Simulation summary

| Compound | Space group | Case | Theory | Remark | Result |
|---|---|---|---|---|---|
| C6LaRh3Y2 | C2 | - | r2SCAN+D3(BJ)+SOC | doubtful: it includes the strain energy of another functional's geometry | formation enthalpy -0.47 eV/atom |
| LiHfRhGe | F-43m | - | PBEsol+DMFT | - | max. long-lived d moment (PM state) 0.000 μ_B; largest unscreened (instantaneous) d-shell local moment 1.200 μ_B |
| AuMoRu | I4mm | - | PET-OMAD-S (machine-learned potential) | without LO-TO splitting | highest-frequency Γ mode without LO–TO splitting 205 cm⁻¹ |
| AsGaIn2P2 | I-4m2 | - | SOGGA | - | atomic volume 24.1 Å^3/atom |
| CoGePtSi | Pmc21 | - | GGA-PBEsol | - | atomic volume 13.8 Å^3/atom |
| AuInSSe | I212121 | - | optB88-vdW | - | formation enthalpy -0.32 eV/atom |
| As7Ga2In5 | I-4m2 | - | r²SCAN | - | lowest zone-center optical phonon frequency (negative if imaginary) 36.99 cm⁻¹ |
| HfTa3N4 | Pmmm | - | GGA-PBEsol | - | B_0 342 GPa |
| CdMg5Se3Te3 | Pmm2 | - | HISS | - | computed band gap 0.74 eV |
| NaLiCdTiO4 | I-4 | +3% biaxial strain in the (001) plane, other dimensions held | M08-SO | - | computed E_g (direct) 7.616 eV |
| AsGeTe2Ti2 | P-4m2 | - | rVV10 | - | formation enthalpy -0.51 eV/atom |
| ScNi2Al | P63/mmc | - | MACE-MPA-0 (machine-learned potential) | - | atomic volume 14.7 Å^3/atom |